Computed values

compound, system, functional, remark, result
"hydroxylated α-cristobalite SiO2(101) (single silanols, 4.9 OH/nm²)", "N atom (in a molecule with no bond to the surface; bonded to 2 C and Si; accepting an H bond from O; one of 2 alike) of intact adsorbed SiH2(NEt2)2, at a coverage of 0.61/nm²", PBEsol ΔSCF on r2SCAN+rVV10 geometries, "its lab check passed, but had no case like this", "core-level N 1s binding energy (from the vacuum level of the adsorbate-free surface, calibrated to one measured line) 404.35 eV"
amorphous Si3N4 with 4.3 NH2 and 4.3 NH per nm², "surface N atom (bonded to 2 H and Si, and to Zr of the adsorbate; 0.1 Å above the adsorbate-free surface's top heavy atom) beside intact adsorbed ZrCl4, coverage 0.86 per nm²", r2SCAN ΔSCF on r2SCAN+rVV10 geometries, "its lab check passed, but had no case like this; one small patch, and a learned potential made the glass; the surface is metastable, as it has a lower form", "core-level N 1s binding energy (from the vacuum level of the adsorbate-free surface, calibrated to one measured line) 403.32 eV; core-level N 1s binding-energy shift (relative to the substrate's own line) 2.30 eV; initial-state part of the N 1s shift (relative to the substrate's own line) 1.68 eV; final-state (screening) part of the N 1s shift (relative to the substrate's own line) 0.62 eV"
amorphous HfO2 with a surface OH density of 6.7 nm⁻², "N atom (in C8H25N4Zr; bonded to 2 C and Zr; one of 2 alike) of reacted Zr(NMe2)4 (turned into C8H25N4Zr (with H from the slab, on Hf and O)), at a coverage of 0.84/nm²", PBEsol ΔSCF on r2SCAN+rVV10 geometries, "its lab check passed, but had no case like this; one small patch, and a learned potential made the glass; other products may be lower", "core-level N 1s binding energy (from the vacuum level of the adsorbate-free surface, calibrated to one measured line) 402.55 eV"
"p(2×2)-O/Ir(111) (0.25 ML, fcc hollow)", "N atom (bonded to 3 Ir of the surface) of adsorbed atomic N, at a coverage of 0.98/nm²", r2SCAN ΔSCF on r2SCAN+rVV10 geometries, -, "core-level N 1s binding energy (from the Fermi level, calibrated to one measured line) 397.12 eV"